{"formula": "TiSnSi₂O₈", "sg": "Pm, #6", "xc": "DFT-r2SCAN", "remark": "doubtful: it includes the strain energy of another functional's geometry", "mixing energy relative to SnSiO₄ and TiSiO₄ in the Pmn21 structure [meV per atom]": 7.547}